When MgCo2Pd9 [I4/mmm, no. 139] is calculated with DFT (PBEsol), the net magnetization is 0.49 μB/atom.
When Cs2SnCl4I2 [I4/mmm, no. 139] is calculated with BLYP, the calculated minimum direct band gap is 0.922 eV.
We ran rMS-RPBEl on Ta2Nb2VC5 [R3m] (+1.5% biaxial strain in the (0001) plane) and found that its DOS within ~0.2 eV of EF is 0.369 states/eV per atom.
We ran DFT (r2SCAN) on gallium antimonate [Pnc2, no. 30] and found that its Debye characteristic temperature from elastic data is 605.8 K.
We ran AK13 on InYAl2N4 [P3m1, no. 156] ((0001) in-plane biaxial strain of +1.5%) and found that its calculated E_gap is 2.25 eV.
We ran DFT (r2SCAN) on BaTi2SnO6 [P4/mmm, no. 123] and found that its crystal density is 5.989 g cm⁻³, its mean nearest-neighbor separation is 2.133 angstrom, its cell length a is 3.963 angstrom, its cell length c is 7.907 angstrom and its mean distance d_avg of the 12 nearest atoms from the Sn site is 2.779 angstrom.
We ran DFT (PBEsol) on Lu5N3O3 [Pmm2] and found that its lowest q = 0 optical phonon frequency ν_opt (minus sign if imaginary) is 20.91 cm⁻¹.
We ran PET-OMat-S (machine-learned potential) on KSnH [P21/m, no. 11] and found that its volume is 28.6 Å^3/atom.
We ran DFT (PBEsol) on NaBaZrNbO6 [F-43m, no. 216] (remark: without LO-TO splitting) and found that its highest Γ-point phonon frequency is 857 cm⁻¹.
When Sr2CaO2I2 [C2/m, no. 12] is calculated with hybrid DFT (HSE06), the calculated E_gap is 4.51 eV.
We ran r²SCAN+D3(BJ) on Hf3S5Se [Cm, no. 8] (shear strain of +0.75% between the [010] and [100] directions) (remark: doubtful) and found that its electron effective mass m* is 0.60 m₀.
When Ni8Si [I4/mmm] is calculated with PBEsol+DMFT, the maximum long-time d-shell magnetic moment in the paramagnetic phase is 0.198 μB, the maximum instantaneous local moment of a d shell is 1.027 μB and the mass enhancement factor is 1.846.
We ran hybrid DFT (HSE06) on BaGe2 [P6/mmm] (on the lattice of BaSi2) and found that its calculated E_gap is 0.00 eV. When unstrained BaGe2 (orthorhombic, Pnma) is measured, the band gap is 1.0 eV.
We ran DFT (PBEsol) on NiRu7 [P-6m2, no. 187] and found that its DOS within ~0.2 eV of EF is 1.102 states/eV per atom.
When La3Mg4Y [P4/mmm, no. 123] is calculated with DFT (PBEsol), the E_form is -0.09 eV/atom.
We ran DFT (PBEsol) on Rb2SiSb2 [Ibam, no. 72] and found that its E_form is -0.30 eV/atom.
When InSbSe2 [C2/c, no. 15] is calculated with hybrid DFT (HSE06), the calculated E_gap is 0.00 eV.
When CuWO3F2 [P21/m, no. 11] (at p = 8 GPa) is calculated with DFT (PBEsol), the net magnetization is 0.14 μB/atom.
When CrNi5 [P4/mmm, no. 123] is calculated with MEAM (force field), the volume is 11.1 Å^3/atom.
We ran GW (G0W0@HSE06) on ordered In0.25Al0.75P [Amm2, no. 38] (in the GaAl3P4 lattice) and found that its calculated E_gap is 2.22 eV.
We ran MACE-MPA-0 (machine-learned potential) on Fe9Al2Si [P-3m1, no. 164] and found that its lowest q = 0 optical phonon frequency ν_opt (minus sign if imaginary) is 115.7 cm⁻¹.
We ran DFT (PBEsol) on HfTi2Cu [P4/mmm, no. 123] and found that its Debye characteristic temperature from elastic data is 327.7 K.
We ran DFT (PBEsol) on MnGa2Se4 [I-4] (+1% uniaxial strain along [001]) and found that its photon energy at which the absorption coefficient reaches 10 μm⁻¹ is 2.213 eV, its optical reflectivity at a wavelength of 589 nm is 33.03 %, its refractive index at a wavelength of 589 nm is 3.680, its 589 nm extinction coefficient is 0.282, its refractive index at a wavelength of 193 nm is 1.857 and its 193 nm extinction coefficient is 2.000.
We ran hybrid DFT (HSE06) on Ba2SrAlO [P4/mmm] (on the lattice of Ba2SrInO) and found that its DOS within ~0.2 eV of EF is 0.528 states/eV per atom, its GH is 20.88 GPa, its Young's modulus (Voigt–Reuss–Hill average) is 51.33 GPa, its elastic tensor component C11 is 51.70 GPa, its elastic tensor component C12 is 10.28 GPa and its elastic tensor component C13 is 27.28 GPa.
When ordered Hf0.25Ti0.25Zr0.5TaGe [P4mm, no. 99] is calculated with HSEsol, the calculated E_gap is 0.00 eV.
When K3VTe4 [I-43m] is calculated with DFT (r2SCAN), the mh* (harmonic average over directions) is 0.650 m₀, the elastic tensor component C11 is 28.76 GPa, the elastic tensor component C12 is 6.31 GPa and the elastic tensor component C44 is -2.01 GPa.
We ran DFT (PBEsol) on MgRhCo2C [P4/mmm, no. 123] ((001) in-plane biaxial strain of +0.75%) and found that its volume is 11.4 Å^3/atom.
When Cs2AuBi [Cmcm, no. 63] ((100) in-plane biaxial strain of -3%) is calculated with DFT (PBEsol), the mh* (harmonic average over directions) is 1.185 m₀, the E_strain is 7.762 meV atom⁻¹ and the average in-plane stress (σxx + σyy)/2 (tensile > 0) is -0.985 GPa.
We ran r²SCAN+rVV10 on Au2CuIn4 [R-3m, no. 166] (in the Au2CuSn4 lattice) and found that its DOS within ~0.2 eV of EF is 0.375 states/eV per atom.
We ran DFT (PBEsol) on Fe4Co4N [I4/mmm] and found that its net magnetization is 1.74 μB/atom.
When InGa2B2Sb5 [R3m, no. 160] is calculated with DFT (r2SCAN), the DOS within ~0.2 eV of EF is 0.072 states/eV per atom.
We ran PET-OMat-S (machine-learned potential) on RuAgP [F-43m] and found that its E_form is 0.10 eV/atom.